r2SCANh gives AlB6Sb7 (R3) a theoretical band-gap energy of 1.3 eV. HSE predicts that NaLuTe2 (R-3m) has a theoretical band-gap energy of 2.0 eV. r2SCAN+D3(BJ) predicts that CuSn2O3 (P4mm) has a theoretical band-gap energy of 0.0 eV. revPBE0 predicts that Sn3Si3N8 (C2) has a theoretical band-gap energy of 3.5 eV. evGW0@PBEsol predicts that Sc6WO12 (R-3) has a theoretical band-gap energy of 5.1 eV. CAM-B3LYP gives Au3TeO3F3 (R3) a theoretical band-gap energy of 3.0 eV. HSE06+D3 gives C6H4BrNO (P2_1/c) (under 6 GPa pressure) a theoretical band-gap energy of 3.8 eV. HSE predicts that Zr2W3Cr (R-3m) has a theoretical band-gap energy of 0.0 eV. HSE gives La5Cu4Al (P4/mmm) a theoretical band-gap energy of 0.0 eV. GGA-PBEsol gives Sr3AsClBr2 (P4/mmm) (+1% biaxial strain in the (001) plane, other dimensions held) a theoretical band-gap energy of 1.4 eV. r²SCAN gives BaIrAlO6 (P312) a theoretical band-gap energy of 0.0 eV. HISS+SOC gives Ba4Hf3Se10 (I4/mmm) a theoretical band-gap energy of 1.2 eV.